Simulation summary

IrRuCu2Al4 (space group P3m1) by r2SCAN+SOC → mean density of states in a window of roughly ±0.2 eV centred on EF 0.430 states/eV per atom
MnFe2Ni (space group P4/mmm), under an applied pressure of 2.5 GPa by hybrid DFT (HSE06) → mean density of states in a window of roughly ±0.2 eV centred on EF 0.349 states/eV per atom, spin polarization P close to the Fermi level -45.86 %, maximum atom-resolved spin moment 3.994 Bohr magnetons
V4Nb (space group R-3m) by DFT (PBEsol) → mean density of states in a window of roughly ±0.2 eV centred on EF 1.664 states/eV per atom, modulus of rigidity (Hill average) 32.04 GPa, modulus of elasticity (Hill average) 91.03 GPa, elastic constant C11 232.8 GPa, elastic constant C12 166.5 GPa, elastic constant C13 176.3 GPa
Cu4Ni (space group C2/m), in the Cu4Al lattice by DFT (r2SCAN) → mean density of states in a window of roughly ±0.2 eV centred on EF 0.440 states/eV per atom, unscreened plasma energy averaged over polarisation directions 6.467 eV, directionally averaged resistivity–mean free path product 7.961 10⁻¹⁶ Ω m²
Pt7Cu (space group Fm-3m) by OFR2 (remark: doubtful) → mean density of states in a window of roughly ±0.2 eV centred on EF 1.279 states/eV per atom
CuGeSbTe (space group R3m), [0001], [11-20] shear strain component = +3.6% by DFT (LDA) → mean density of states in a window of roughly ±0.2 eV centred on EF 0.215 states/eV per atom, ⟨vF⟩ 4.945 10⁵ m/s, elastic strain energy 2.480 meV atom⁻¹, shear stress σs 0.825 GPa
YMn2Si2 (space group I4/mmm) by PBEsol+SOC → mean density of states in a window of roughly ±0.2 eV centred on EF 0.538 states/eV per atom, maximum atom-resolved spin moment 1.784 Bohr magnetons, largest single-atom μ_orb (magnitude) 0.028 Bohr magnetons; vs measured: ordered moment = 2.4 μB (for Mn)
trigonal Ti2C (space group R-3m) by DFT (r2SCAN) → mean density of states in a window of roughly ±0.2 eV centred on EF 0.666 states/eV per atom, ⟨vF⟩ 2.982 10⁵ m/s, unscreened plasma energy averaged over polarisation directions 3.749 eV, basal-plane Drude plasma energy ħω_p 4.081 eV, intraband plasma frequency ωp (E ∥ c) 2.975 eV, directionally averaged resistivity–mean free path product 12.15 10⁻¹⁶ Ω m²